r2SCAN+U+rVV10 shifted to the HSE06 gap gives RbVSbI6 in P312 a zero-frequency electronic refractive index of 2.22, an electronic contribution to the dielectric constant of 4.94, an index of refraction n for 589 nm light of 2.42, a long-wavelength refractive-index anisotropy of 0.097, a birefringence Δn at 589 nm of 0.146 and an Abbe's number of 6.8.
r2SCAN+rVV10 shifted to the HSE06 gap gives K2HfBr6 in P21/c a zero-frequency electronic refractive index of 1.86, an electronic contribution to the dielectric constant of 3.47, an index of refraction n for 589 nm light of 1.92, a long-wavelength refractive-index anisotropy of 0.009, a birefringence Δn at 589 nm of 0.010 and an Abbe's number of 22.
r2SCAN+rVV10 shifted to the HSE06 gap gives triclinic C8H9NO5S in P-1, No. 2 a zero-frequency electronic refractive index of 1.79, an electronic contribution to the dielectric constant of 3.20, an index of refraction n for 589 nm light of 1.84, a long-wavelength refractive-index anisotropy of 0.424, a birefringence Δn at 589 nm of 0.482 and an Abbe's number of 19.
r2SCAN+rVV10 shifted to the HSE06 gap gives triclinic C24H26N4O6S2 in P-1, No. 2 a zero-frequency electronic refractive index of 1.87, an electronic contribution to the dielectric constant of 3.51, an index of refraction n for 589 nm light of 2.06, a long-wavelength refractive-index anisotropy of 0.618, a birefringence Δn at 589 nm of 0.992 and a photon energy at which the direct absorption coefficient reaches 1 μm⁻¹ of 2.68 eV.
r2SCAN+rVV10 shifted to the HSE06 gap gives C18H10Br2N2O4 in P21/c a zero-frequency electronic refractive index of 2.05, an electronic contribution to the dielectric constant of 4.20, an index of refraction n for 589 nm light of 2.27, a long-wavelength refractive-index anisotropy of 0.491, a birefringence Δn at 589 nm of 0.556 and a photon energy at which the direct absorption coefficient reaches 1 μm⁻¹ of 2.06 eV.
r2SCAN shifted to the HSE06 gap predicts that tetragonal BeZnSn2As4 in I-42m, No. 121 has a zero-frequency electronic refractive index of 3.43, an electronic contribution to the dielectric constant of 11.8, an index of refraction n for 589 nm light of 4.05, a long-wavelength refractive-index anisotropy of 0.043, a birefringence Δn at 589 nm of 0.257 and a photon energy at which the direct absorption coefficient reaches 1 μm⁻¹ of 1.00 eV.
r2SCAN+rVV10 shifted to the HSE06 gap gives orthorhombic KSr2USe5 in Immm, No. 71 a zero-frequency electronic refractive index of 2.41, an electronic contribution to the dielectric constant of 5.80, an index of refraction n for 589 nm light of 3.00, a long-wavelength refractive-index anisotropy of 0.106, a birefringence Δn at 589 nm of 0.191 and a photon energy at which the direct absorption coefficient reaches 1 μm⁻¹ of 1.58 eV.
r2SCAN shifted to the HSE06 gap gives hexagonal CaO in P63/mmc, No. 194 a zero-frequency electronic refractive index of 1.83, an electronic contribution to the dielectric constant of 3.34, an index of refraction n for 589 nm light of 1.86, a long-wavelength refractive-index anisotropy of 0.003, a birefringence Δn at 589 nm of 0.004 and an Abbe's number of 42. As measured, CaO (Fm-3m) has a refractive index of 1.837 (single crystal, at 589 nm, 298 K). As measured, CaO (NaCl type, Fm-3m) has an electronic permittivity of 3.28.